DFT results

With DFT-r2SCAN, we obtain for monoclinic ordered Hf0.5Ti0.5Si (P21/m, no. 11) a shortest nearest-neighbor distance of 2.406 Å.
With DFT-PBEsol, we obtain for monoclinic Ta2TiC3 (C2/m, no. 12) a shortest nearest-neighbor distance of 2.162 Å.
Calculations on Mn3As2 (C2/m) with DFT-PBEsol yield a shortest nearest-neighbor distance of 2.403 Å.
Calculations on monoclinic Ti3NbCN3 (Cm, no. 8) with DFT-PBEsol yield a shortest nearest-neighbor distance of 2.089 Å.
With DFT-r2SCAN, we obtain for monoclinic nickel monoaluminide (C2/m, no. 12) a shortest nearest-neighbor distance of 2.429 Å.
Calculations on monoclinic In4O3Te3 (Cm, no. 8) with DFT-PBEsol yield a shortest nearest-neighbor distance of 2.087 Å.
With DFT-PBE, we obtain for monoclinic Te5Se (C2, no. 5) a shortest nearest-neighbor distance of 2.667 Å.
With DFT-PBE, we obtain for monoclinic MnFe6 (C2/m, no. 12) (remark: doubtful) a shortest nearest-neighbor distance of 2.400 Å.
With DFT-PBE, we obtain for monoclinic Fe2Co5 (C2/m, no. 12) a shortest nearest-neighbor distance of 2.444 Å.
With DFT-PBE, we obtain for monoclinic PdNi (C2/m, no. 12) a shortest nearest-neighbor distance of 2.494 Å.
With DFT-PBE, we obtain for monoclinic ordered PdSi0.5Ge0.5 (P21, no. 4) a shortest nearest-neighbor distance of 2.447 Å.
Calculations on monoclinic germanium dioxide (C2/m, no. 12) with DFT-PBE yield a shortest nearest-neighbor distance of 1.724 Å.
With DFT-r2SCAN, we obtain for monoclinic BeHgZnTe3 (Cm, no. 8) a shortest nearest-neighbor distance of 2.440 Å.
Calculations on MnReGe2 (P21) with DFT-PBEsol yield a shortest nearest-neighbor distance of 2.384 Å.
Calculations on monoclinic ordered Zr0.5Ti0.5Ge0.5Si1.5 (C2, no. 5) with DFT-PBE yield a shortest nearest-neighbor distance of 2.608 Å.
With DFT-r2SCAN, we obtain for monoclinic ordered Zr0.5Ti0.5GeSi (C2, no. 5) a shortest nearest-neighbor distance of 2.623 Å.